WP (I41md) by LDA+SOC => DOS within ~0.2 eV of EF 0.519 states/eV per atom, ⟨vF⟩ 4.787 10⁵ m/s
TiB (Pnma, orthorhombic) by DFT (LDA) => DOS within ~0.2 eV of EF 0.519 states/eV per atom
Bi₂Te₃ (C2/m, monoclinic), at a pressure of 1 GPa by DFT (LDA) => DOS within ~0.2 eV of EF 0.081 states/eV per atom
HfZrSnS₆ (P3m1, trigonal) by TPSS => DOS within ~0.2 eV of EF 0.374 states/eV per atom
CoNiAl₂ (Pmma, orthorhombic), +2% equibiaxial strain in (010), other strain components zero by DFT-r2SCAN => DOS within ~0.2 eV of EF 0.526 states/eV per atom, total energy per atom referenced to zero strain 10.74 meV/atom, average of the two in-plane principal stresses (tension taken as positive) 7.518 GPa
RuPdNi₂B₂ (Fmm2, orthorhombic), (010) in-plane biaxial strain of -1.6% by DFT-r2SCAN (remark: doubtful: the average over energy may be far from the value at the Fermi level itself, and can even change the other way) => DOS within ~0.2 eV of EF 0.434 states/eV per atom
MoPSb (Cmc21), -2.4% biaxial strain in the (100) plane, other dimensions held by DFT-r2SCAN => DOS within ~0.2 eV of EF 0.196 states/eV per atom, total energy per atom referenced to zero strain 24.81 meV/atom, average of the two in-plane principal stresses (tension taken as positive) -9.628 GPa
TiMo₅NiPt (Pmm2, orthorhombic), in the TiTa₅NiPt lattice by r2SCAN+rVV10 => DOS within ~0.2 eV of EF 1.193 states/eV per atom